First-principles data

Q: What does PBEsol (partly with r2SCAN force constants) + T-matrix give for a Mo_{Hf} center in monoclinic HfO2 (charge state +2) (remark: not checked against measurements; the defect's scattering is probably a little low; a charged defect's resonance can depend on the cell's size; the host's anharmonic force constants fit less well than usual)?
A: The lowest resonant phonon-scattering frequency, sharp or broad, from the scattering phase shifts is 6.2 THz.

Q: What does rev-vdW-DF2//r2SCAN+rVV10 give for the reaction O-H* + O-Mg(EtCp)* → (O)2Mg* + EtCpH (later ligand exchange; following O-H* + Mg(EtCp)2 → O-Mg(EtCp)* + EtCpH; the grafted Mg is bonded to one O and one OH of the surface) on OH-terminated amorphous SiO2 (4.1 OH nm⁻²) (simulation box cross-sectional area: 1.45 nm2) (remark: not checked against measurements; one patch of a glass that a learned potential made)?
A: The energy of reaction including desorption of the gaseous product is 1.96 eV, the E_rxn to the separated products, at the best site found is 1.52 eV, the reaction energy to the adsorbed products, before desorption is 0.06 eV and the desorption energy of the gaseous byproduct is 1.91 eV.

Q: What does GGA-PBEsol give for the band of the bend of SiH bonded to Ge and two Si (2 modes per cell) beside the reacting site before the step SiHCl3(g) → SiHCl2* + Cl* (at two bonded surface atoms (bare Ge and bare Ge)) on (110)-oriented silicon with hydrogen surface termination outside the reaction site (computational cell 1.3 nm² in area) (remark: not checked against measurements)?
A: The IR intensity per cell with the field normal to the surface is 0.5 km/mol.

Q: What does r2SCAN+rVV10//rev-vdW-DF2 give for CH3 adsorbed on Ru(10-15) precovered with 1.8 (Cp) per nm² (1.69 nm² cell) (remark: the same calculation in rev-vdW-DF2 missed its lab check on clean surfaces)?
A: The energy of adsorption (negative = exothermic) is -2.62 eV.

Task: estimate the PBEsol (partly with r2SCAN force constants) + T-matrix and Boltzmann transport result for a Re_{Si} center in 3C-SiC (q = +1, 2S = 2, no scattering by free electrons or holes) (remark: the same calculation in r2SCAN missed its lab check on dopants that give free carriers; the defect's scattering is probably a little low; leaves out scattering by the defect's spin or reorientation; rough, as it's largely extrapolated to long waves).
Answer: κL at 300 K with 1 × 10²¹ defects/cm³ 42.5 W/(m·K)